Task: estimate the r²SCAN+U result for Ag6NiF8 (R-3).
Answer: mean Ni spin magnetic moment including the spin polarization it induces 2 μ_B

Task: estimate the r²SCAN+U result for TlCr(SO₄)₂ (P3̄).
Answer: mean Cr spin magnetic moment including the spin polarization it induces 3 μ_B

Task: estimate the r2SCAN result for Cs3Mn2Br8 (R-3m).
Answer: mean Mn spin magnetic moment including the spin polarization it induces 4.49 μ_B

Task: estimate the r2SCAN result for Ba₂ScSnO₆ (Fm3̄m).
Answer: mean O spin magnetic moment including the spin polarization it induces 0.17 μ_B

Task: estimate the r²SCAN+U result for Ba₂InWO₆ (I4/mmm).
Answer: mean W spin magnetic moment including the spin polarization it induces 1 μ_B

Task: estimate the r²SCAN+U+rVV10 result for CuOsBr₆ (C2/m).
Answer: mean Cu spin magnetic moment including the spin polarization it induces 1 μ_B and mean Os spin magnetic moment including the spin polarization it induces 2 μ_B

Q: What does r2SCAN give for KLi6IrO6 (R-3m)?
A: The mean Ir spin magnetic moment including the spin polarization it induces is 2 μ_B.

Q: What does r²SCAN+U give for CsCrF3 (I4/mcm)?
A: The mean Cr spin magnetic moment including the spin polarization it induces is 4 μ_B.